First-principles data

BiLi$_2$SbO$_6$ [R3, No. 146], +0.8% isotropic strain within the (0001) plane by DFT-PBEsol → ε$_{zz}$ (z normal to the (0001) plane) -0.302 %
SnNi$_2$Sc$_2$S [R3m, No. 160], -1% isotropic strain within the (0001) plane by DFT-PBEsol → ε$_{zz}$ (z normal to the (0001) plane) 0.669 %
WMoSe4 [P-3m1], -1.5% biaxial strain in the (0001) plane by rev-vdW-DF2 → ε$_{zz}$ (z normal to the (0001) plane) 0.710 %
Co$_6$YCeB$_4$ [P6/mmm, No. 191], +1.5% isotropic strain within the (0001) plane by DFT-PBEsol → ε$_{zz}$ (z normal to the (0001) plane) -1.466 %
cinnabar-type cadmium telluride [P3$_1$21, No. 152], +1.5% isotropic strain within the (0001) plane by DFT-PBE → ε$_{zz}$ (z normal to the (0001) plane) -1.566 %
In3GaTe2Se2 [P3m1], +0.5% biaxial strain in the (0001) plane by PBE+D3(BJ) → ε$_{zz}$ (z normal to the (0001) plane) -0.294 %
MgZnNF [P-6m2], -3% biaxial strain in the (0001) plane by DFT-PBEsol → ε$_{zz}$ (z normal to the (0001) plane) 1.655 %
InSc$_2$Y$_3$N$_6$ [P3m1, No. 156], +0.5% isotropic strain within the (0001) plane by DFT-PBE → ε$_{zz}$ (z normal to the (0001) plane) -0.247 %